compound  case  method  remark  result
amorphous In-Ga-Zn oxide (In:Ga:Zn = 1:2:1)  Ga atom (bonded to 4 O; to 5 O without the defect; 2.12 Å from the defect) at an O vacancy (charge +2; the missing O was bonded to 3 Ga; nearest metals Ga at 2.0 Å, Ga at 2.1 Å, Ga at 2.2 Å, Zn at 2.7 Å and Zn at 3.1 Å)  LAK on r2SCAN geometries  such values missed their lab check; a learned potential made the glass; the sign means little, as η is near 1  ⁷¹Ga NMR quadrupolar coupling parameter C_Q 18.6 MHz
amorphous InGaZnO4 of low density (4.75 g/cm³)  Ga atom (bonded to 4 O at 1.80 to 1.88 Å) (the higher in coupling of 2 such), defect-free, quenched sample 4  r²SCAN  such values missed their lab check; a learned potential made the glass  ⁷¹Ga NMR quadrupolar coupling parameter C_Q -15.9 MHz; quadrupolar asymmetry parameter η_Q 0.72
amorphous phase of In-Ga-Zn-O with 2:1:1 cation stoichiometry  Ga atom (with a share of the trapped electrons; neighbours O at 1.89, 1.90 and 1.96 Å; nearest metal In at 2.87 Å; 1.43 Å from the defect) at an O vacancy (charge 0; the missing O was bonded to 1 In, 1 Ga and 1 Zn; nearest metals Ga at 1.4 Å, In at 1.8 Å, Zn at 2.0 Å, In at 3.6 Å and In at 3.8 Å)  r²SCAN  such values missed their lab check; a learned potential made the glass  ⁷¹Ga NMR quadrupolar coupling parameter C_Q -15.3 MHz; quadrupolar asymmetry parameter η_Q 0.81
amorphous phase of In-Ga-Zn-O with 1:3:6 cation stoichiometry  Ga atom (bonded to 4 O; 3.67 Å from the defect) at an O vacancy (charge +2; the missing O was bonded to 1 Ga and 3 Zn; nearest metals Zn at 2.1 Å, Zn at 2.4 Å, Ga at 2.5 Å, Ga at 2.9 Å and Zn at 3.2 Å)  r²SCAN  such values missed their lab check; a learned potential made the glass; the structure isn't a minimum in HSE06; includes a lasting rearrangement of the glass  ⁷¹Ga NMR quadrupolar coupling parameter C_Q -21.1 MHz; quadrupolar asymmetry parameter η_Q 0.74
amorphous Ga2O3  Ga atom (bonded to 4 O at 1.83 to 1.94 Å), defect-free, quenched sample 3  r²SCAN  such values missed their lab check; a learned potential made the glass  ⁷¹Ga NMR quadrupolar coupling parameter C_Q 20.8 MHz; quadrupolar asymmetry parameter η_Q 0.76
amorphous phase of In-Ga-Zn-O with 1:1:4 cation stoichiometry  Ga atom (bonded to 4 O at 1.79 to 1.91 Å), defect-free, quenched sample 2  r²SCAN  such values missed their lab check; a learned potential made the glass  ⁷¹Ga NMR quadrupolar coupling parameter C_Q -17.9 MHz; quadrupolar asymmetry parameter η_Q 0.74
amorphous phase of In-Ga-Zn-O with 3:1:2 cation stoichiometry  Ga atom (bonded to 4 O; 3.91 Å from the defect) at an O vacancy holding one H (charge +1; as H on metal; the missing O was bonded to 1 In, 1 Ga and 2 Zn; nearest metals Ga at 1.7 Å, In at 2.2 Å, Zn at 2.9 Å, Zn at 3.0 Å and Zn at 3.0 Å)  HSE06 on r2SCAN geometries  such values missed their lab check; a learned potential made the glass; includes a lasting rearrangement of the glass  ⁷¹Ga NMR quadrupolar coupling parameter C_Q 16.5 MHz
amorphous Ga-Zn oxide (Ga:Zn = 1:1)  Ga atom (bonded to 4 O at 1.80 to 1.90 Å), defect-free, quenched sample 1  HSE06 on r2SCAN geometries  such values missed their lab check; a learned potential made the glass  ⁷¹Ga NMR quadrupolar coupling parameter C_Q 15.1 MHz
a-Ga-Zn-O (cation ratio Ga:Zn = 5:1)  Ga atom (bonded to 4 O; 3.52 Å from the defect) at an O vacancy holding one H (charge +1; as H on metal; the missing O was bonded to 3 Ga; nearest metals Ga at 1.7 Å, Ga at 1.8 Å, Ga at 2.2 Å, Ga at 3.5 Å and Ga at 3.5 Å)  LAK on r2SCAN geometries  such values missed their lab check; a learned potential made the glass  ⁷¹Ga NMR quadrupolar coupling parameter C_Q -24.6 MHz
a-Ga-Zn-O (cation ratio Ga:Zn = 1:2)  Ga atom (bonded to 4 O; 2.75 Å from the defect) at an O vacancy holding one H (charge -1; as H on metal; the missing O was bonded to 4 Zn; nearest metals Zn at 1.6 Å, Zn at 1.8 Å, Zn at 1.9 Å, Zn at 2.1 Å and Zn at 2.9 Å)  LAK on r2SCAN geometries  such values missed their lab check; a learned potential made the glass; it may ionize in a larger cell; metals trap two of the electrons, and in HSE06 such forms are almost never as stable as charge +1  ⁷¹Ga NMR quadrupolar coupling parameter C_Q 11.1 MHz
amorphous phase of In-Ga-Zn-O with 1:1:2 cation stoichiometry  Ga atom (bonded to 4 O; 3.74 Å from the defect) (the higher in coupling of 2 such) at an O vacancy holding one H (charge +1; as H on metal; the missing O was bonded to 1 In and 2 Zn; nearest metals Zn at 1.8 Å, Zn at 1.9 Å, In at 2.8 Å, Zn at 2.8 Å and Zn at 3.3 Å)  HSE06 on r2SCAN geometries  such values missed their lab check; a learned potential made the glass  ⁷¹Ga NMR quadrupolar coupling parameter C_Q 14.9 MHz
a-In-Ga-O (cation ratio In:Ga = 1:1)  Ga atom (bonded to 4 O at 1.80 to 1.91 Å) (the higher in coupling of 2 such), defect-free, quenched sample 1  HSE06 on r2SCAN geometries  such values missed their lab check; a learned potential made the glass  ⁷¹Ga NMR quadrupolar coupling parameter C_Q -17.8 MHz
amorphous phase of In-Ga-Zn-O with 3:1:1 cation stoichiometry  Ga atom (bonded to 4 O; 3.45 Å from the defect) at an O vacancy (charge +2; the missing O was bonded to 2 In and 2 Zn; nearest metals Zn at 2.2 Å, In at 2.4 Å, In at 2.5 Å, Zn at 2.7 Å and Ga at 3.4 Å)  LAK on r2SCAN geometries  such values missed their lab check; a learned potential made the glass; the sign means little, as η is near 1  ⁷¹Ga NMR quadrupolar coupling parameter C_Q 22.6 MHz
amorphous phase of In-Ga-Zn-O with 1:3:2 cation stoichiometry  Ga atom (bonded to 5 O and 1 H; to 4 O without the defect; 1.55 Å from the defect) at an O vacancy holding one H (charge -1; as H on metal; the missing O was bonded to 1 In, 1 Ga and 2 Zn; nearest metals Ga at 1.5 Å, Zn at 1.9 Å, Zn at 2.6 Å, In at 2.7 Å and Ga at 3.6 Å)  LAK on r2SCAN geometries  such values missed their lab check; a learned potential made the glass; it may ionize in a larger cell; metals trap two of the electrons, and in HSE06 such forms are almost never as stable as charge +1  ⁷¹Ga NMR quadrupolar coupling parameter C_Q 7.4 MHz
amorphous phase of In-Ga-Zn-O with 1:4:1 cation stoichiometry  Ga atom (bonded to 5 O; 3.74 Å from the defect) at an O vacancy holding one H (charge -1; as H on metal; the missing O was bonded to 3 Ga; nearest metals Ga at 1.5 Å, Ga at 1.6 Å, Ga at 2.1 Å, Ga at 2.7 Å and Ga at 3.4 Å)  HSE06 on r2SCAN geometries  such values missed their lab check; a learned potential made the glass; metals trap two of the electrons, and in HSE06 such forms are almost never as stable as charge +1  ⁷¹Ga NMR quadrupolar coupling parameter C_Q 16.6 MHz
amorphous In-Ga oxide (In:Ga = 3:1)  Ga atom (bonded to 4 O; 2.97 Å from the defect) at interstitial H (charge -1; as a hydroxyl; nearest metals In at 2.6 Å, In at 2.8 Å, In at 2.8 Å, In at 2.9 Å and Ga at 3.0 Å)  LAK on r2SCAN geometries  such values missed their lab check; a learned potential made the glass; the structure isn't a minimum in HSE06; it may ionize in a larger cell; metals trap two of the electrons, and in HSE06 such forms are almost never as stable as charge +1; includes a lasting rearrangement of the glass  ⁷¹Ga NMR quadrupolar coupling parameter C_Q 15.0 MHz
amorphous In-Ga-Zn oxide (In:Ga:Zn = 2:1:2)  Ga atom (bonded to 4 O at 1.82 to 1.87 Å), defect-free, quenched sample 2  LAK on r2SCAN geometries  such values missed their lab check; a learned potential made the glass  ⁷¹Ga NMR quadrupolar coupling parameter C_Q 10.0 MHz
amorphous phase of In-Ga-Zn-O with 2:2:1 cation stoichiometry  Ga atom (bonded to 4 O at 1.81 to 1.89 Å) (the higher in coupling of 2 such), defect-free, quenched sample 6  LAK on r2SCAN geometries  such values missed their lab check; a learned potential made the glass  ⁷¹Ga NMR quadrupolar coupling parameter C_Q 21.2 MHz
a-Ga-Zn-O (cation ratio Ga:Zn = 1:5)  Ga atom (bonded to 4 O at 1.80 to 1.86 Å), defect-free, quenched sample 1  LAK on r2SCAN geometries  such values missed their lab check; a learned potential made the glass  ⁷¹Ga NMR quadrupolar coupling parameter C_Q 17.9 MHz
amorphous In-Ga oxide (In:Ga = 1:2)  Ga atom (bonded to 4 O; 3.30 Å from the defect) (the higher in coupling of 2 such) at an O vacancy (charge +2; the missing O was bonded to 4 Ga; nearest metals Ga at 2.1 Å, Ga at 2.1 Å, Ga at 2.1 Å, Ga at 2.2 Å and Ga at 3.3 Å)  HSE06 on r2SCAN geometries  such values missed their lab check; a learned potential made the glass; the sign means little, as η is near 1  ⁷¹Ga NMR quadrupolar coupling parameter C_Q 8.4 MHz